| formula | space group | functional | remark | result |
|---|---|---|---|---|
| RbOCN | Ima2 | DFT (r2SCAN) | - | quadrupole coupling size (N) 0.669 MHz; highest NQR line (N) 0.562 MHz |
| Sr2Rh3CuAs4 | P-4m2 | DFT (r2SCAN) | - | width of hyperbolic range 0.00 eV; mean interband ε2 from 800 to 2500 nm 31 |
| cubic SnIn2 | Fm-3m | DFT (r2SCAN) | - | interband ε2 (0.5 eV) 137; interband ε2 (0.75 eV) 117; interband ε2 (1 eV) 75; interband ε2 (1.25 eV) 51; interband ε2 (1.5 eV) 33; interband ε2 (2 eV) 18 |
| monoclinic Cd2HgCs2Se4 | C2/m | r2SCAN+rVV10 | - | calculated least direct gap with spin-orbit coupling 1.08 eV |
| CuSc6Se5 | C2/m | DFT (r2SCAN) | - | permittivity at 633 nm (ε1) -0.25; permittivity at 633 nm (ε2) 7.7 |
| Ca2NiFeN2 | Pmmm | DFT (r2SCAN) | - | largest spin moment within a sphere 2.27 μB |
| CaPdGa2Al | Imm2 | DFT (r2SCAN) | - | mean Bader basin volume (Ca) 14.2 Å³; mean Bader basin volume (Pd) 27.5 Å³; mean Bader basin volume (Ga) 21.5 Å³; mean Bader basin volume (Al) 11.2 Å³ |
| AgAuSe | Cmcm | DFT (r2SCAN) | - | mean Bader charge (Ag) 0.38 e; mean Bader charge (Au) -0.06 e; mean Bader charge (Se) -0.32 e |
| monoclinic Rh7Y3As4 | C2/m | DFT (r2SCAN) | - | electrons per atom (filled shells, As 4p) 3.5; band centre from the Fermi level (filled shells, As 4p) -4.76 eV |
| monoclinic V3MgO4F4 | Pm | r2SCAN+U | - | electron mass (along b) 4.8 m_e; electron mass (along a) 5.7 m_e |
| hexagonal HfLaB4 | P6/mmm | DFT (r2SCAN) | - | unscreened plasma energy of free electrons 5.00 eV; least unscreened plasma energy over polarisations 3.54 eV; lowest plasmon 20.89 eV; sunlight absorbed by an opaque piece 49 %; daylight through a 10 nm film 23 %; width of hyperbolic range 0.00 eV |
| monoclinic NbFeTe3 | P21/m | DFT (r2SCAN) | With all its spins parallel, the crystal lies 82 meV per spin above this order in r2SCAN+rVV10, which is far less than in the model. So its spins don't follow the model, and none of these values can be relied on | mean spins with what they induce (Fe) 2.84 μB; mean spins with what they induce (Nb) 0.40 μB |
| orthorhombic CsSi3O7H | P212121 | DFT (r2SCAN) | - | calculated band gap 5.56 eV |
| trigonal Zn2EuBaO2Se2 | P3m1 | DFT (r2SCAN) | - | mean Bader charge (Ba) 1.50 e; mean Bader charge (Eu) 1.57 e; mean Bader charge (Zn) 0.92 e; mean Bader charge (O) -1.38 e; mean Bader charge (Se) -1.07 e |
| tetragonal Zn2Pt9Nb | P4/mmm | DFT (r2SCAN) | - | reflectance (450 nm) 63 %; reflectance (550 nm) 66 %; reflectance (633 nm) 64 %; reflectance (650 nm) 63 % |
| Cu3ZnF8 | P1 | DFT (r2SCAN) | - | volume 12.3 Å³/atom |
| monoclinic Mn3TeO8 | C2/m | r2SCAN+U+rVV10 | - | distance to the next valence band of its spin 0.33 eV |
| monoclinic Ag2CaSrF6 | P21/c | DFT (r2SCAN) | - | distance to the next valence band 0.00 eV |
| tetragonal GaRu2Y3 | P4/mmm | DFT (r2SCAN) | - | volume 20.7 Å³/atom |
| tetragonal gold | I4/mmm | DFT (r2SCAN) | - | states at the Fermi level 0.27 per eV per atom |
| SrCu2As2 | I4/mmm | DFT (r2SCAN) | - | wavelength (dip in reflectance) 400 nm; reflectance (dip in reflectance) 32 % |
| tetragonal RhZrCa | P4/nmm | DFT (r2SCAN) | - | field gradient Vzz (Ca) -1.31 ×10²¹ V/m²; field gradient's asymmetry (Ca) 0.00; quadrupole coupling size (Ca) 1.29 MHz; highest NQR line (Ca) 0.276 MHz; field gradient Vzz (Zr) 5.46 ×10²¹ V/m²; field gradient's asymmetry (Zr) 0.00 |
| orthorhombic Zr2AmF11 | Ibam | DFT (r2SCAN) | - | magnetic moment 0.43 μB/atom |
| tetragonal Al3ZnAg4Ca2 | P-4m2 | DFT (r2SCAN) | - | interband ε2 (3 eV) 3.5; interband ε2 (5 eV) 4.5 |
| tetragonal Rh2MgSi2 | I4/mmm | DFT (r2SCAN) | - | mean Bader charge (Mg) 1.66 e; mean Bader charge (Rh) -1.24 e; mean Bader charge (Si) 0.41 e |
| tetragonal Sc5CN4 | I4/m | DFT (r2SCAN) | - | states at the Fermi level per eV per atom of its element (Sc 3d) 0.13; states at the Fermi level per eV per atom of its element (C 2p) 1.26; states at the Fermi level per eV per atom of its element (N 2p) 0.20 |
| monoclinic Ba5Si8O21 | C2/c | DFT (r2SCAN) | - | electron density of states mass 0.47 m_e; effective density of conduction states at 300 K 8.2e+18 per cm³; distance to the next conduction band 0.49 eV; hole density of states mass 13 m_e; effective density of valence states at 300 K 1.2e+21 per cm³; distance to the next valence band 0.00 eV |
| cubic AgCu4Zr | F-43m | DFT (r2SCAN) | - | interband ε2 (0.5 eV) 39; interband ε2 (0.75 eV) 60; interband ε2 (1 eV) 42; interband ε2 (1.25 eV) 35; interband ε2 (1.5 eV) 35; interband ε2 (2 eV) 24 |
| orthorhombic Sn4Ag4Dy3 | Immm | DFT (r2SCAN) | - | mean Bader charge (Dy) 1.56 e; mean Bader charge (Ag) -0.51 e; mean Bader charge (Sn) -0.66 e |
| tetragonal IrMnO4 | I41md | r2SCAN+U | - | resistivity times mean free path along worst axis 50.9 ×10⁻¹⁶ Ω m²; spin polarisation of current 86 % |
| tetragonal RhNiYGe2 | I-4m2 | DFT (r2SCAN) | - | states at the Fermi level 0.49 per eV per atom |
| rhombohedral NaMgAlS3O12 | R3c | r2SCAN shifted to the HSE06 gap | - | onset of direct absorption at 1 per μm 8.78 eV; calculated onset above band gap 1.31 eV; onset of direct absorption at 10 per μm 9.69 eV; direct absorption at 589 nm 0.00 per μm; efficiency of an ideal solar cell 0.5 μm thick by direct absorption 0.0 % |